Computed values

| crystal | symmetry | case | functional | electronic density of states near the Fermi level (within about 0.2 eV) [states/eV per atom] | spin polarisation of the electronic states near the Fermi level [%] | largest atomic spin magnetic moment [μ_B] |
|---|---|---|---|---|---|---|
| Cd2CrO4 | I4/mmm | at 15 GPa | r2SCAN | 0.287 | 99.96 | 1.953 |